Relaxed structures from a DFT study of the reaction Si3H8* → SiH3SiH2SiH2* + H* on Si-terminated tetragonal WSi2(112) precovered with 9.6 CO per nm²

They can include metastable forms and reference structures, such as a clean host or a free molecule. Learned potentials proposed many of the starting structures, and made any amorphous part.

A slab (C12O12Si60W24), relaxed in rev-vdW-DF2 with the first 48 atoms held:
108
Lattice="12.8777 0 0 -3.2607 9.6582 0 0 0 27.5" pbc="T T F"
Si 3.079 3.092 6
Si 9.518 3.092 6
Si -0.154 6.311 6
Si 6.285 6.311 6
Si 3.051 9.531 6
Si 9.49 9.531 6
Si 5.51 2.3 6.67
Si 11.949 2.3 6.67
Si 2.276 5.519 6.67
Si 8.715 5.519 6.67
Si -0.957 8.739 6.67
Si 5.482 8.739 6.67
W 1.479 1.485 7.322
W 7.918 1.485 7.322
W 4.685 4.705 7.322
W 11.124 4.705 7.322
W 1.451 7.924 7.322
W 7.89 7.924 7.322
Si 3.887 0.671 7.973
Si 10.326 0.671 7.973
Si 0.654 3.89 7.973
Si 7.093 3.89 7.973
Si 3.86 7.109 7.973
Si 10.299 7.109 7.973
Si 3.085 3.098 8.643
Si 9.524 3.098 8.643
Si -0.148 6.317 8.643
Si 6.29 6.317 8.643
Si 3.057 9.537 8.643
Si 9.496 9.537 8.643
W 5.493 2.283 9.294
W 11.932 2.283 9.294
W 2.26 5.503 9.294
W 8.699 5.503 9.294
W -0.973 8.722 9.294
W 5.465 8.722 9.294
Si 1.462 1.468 9.946
Si 7.901 1.468 9.946
Si 4.668 4.688 9.946
Si 11.107 4.688 9.946
Si 1.435 7.907 9.946
Si 7.874 7.907 9.946
Si 3.893 0.676 10.616
Si 10.332 0.676 10.616
Si 0.66 3.896 10.616
Si 7.099 3.896 10.616
Si 3.866 7.115 10.616
Si 10.304 7.115 10.616
W 3.06 3.132 11.337
W 9.501 3.058 11.334
W -0.166 6.289 11.313
W 6.286 6.297 11.31
W 3.08 9.503 11.286
W 9.482 9.563 11.317
Si 8.762 5.427 11.842
Si 5.431 8.745 11.942
Si 5.491 2.29 11.959
Si 11.947 2.295 11.956
Si 2.243 5.528 11.954
Si -1.011 8.729 12.103
Si 7.856 8.066 12.427
Si 4.675 4.735 12.598
Si 1.424 7.967 12.637
Si 7.909 1.427 12.742
Si 1.468 1.494 12.749
Si 11.075 4.686 12.709
W 3.956 0.707 13.1
W 10.202 7.077 13.208
W 0.611 4.008 13.347
W 3.91 7.143 13.328
W 10.414 0.703 13.357
W 7.014 3.869 13.42
Si -0.339 6.408 13.841
Si 2.993 3.107 13.944
Si 9.387 3.068 13.884
Si 7.778 6.217 13.887
Si 2.96 9.581 13.857
Si 9.484 9.343 13.967
Si 6.143 7.974 14.407
Si 11.982 2.359 14.68
Si 2.327 5.644 14.673
Si 5.211 2.262 14.784
Si 5.255 5.459 14.901
C 0.827 0.71 15.189
Si 2.667 0.872 15.166
C 10.273 7.044 15.232
C 3.629 7.777 15.222
C 0.94 6.891 15.304
C 10.083 0.615 15.356
C 7.373 3.836 15.413
C 0.507 4.188 15.354
C 6.607 1.136 15.517
C 10.627 3.48 15.453
O 0.05 1.611 15.88
C 3.643 4.995 16.014
C 6.213 6.948 16.081
O 0.747 7.625 16.228
C 3.901 1.925 16.38
O 10.403 4.108 16.439
O 10.313 7.081 16.389
O 3.53 7.962 16.374
O 9.992 0.615 16.513
O 7.206 0.947 16.515
O 0.448 4.327 16.514
O 7.566 3.849 16.558
O 3.525 4.756 17.177
O 6.663 6.929 17.174
O 4.013 2.02 17.551
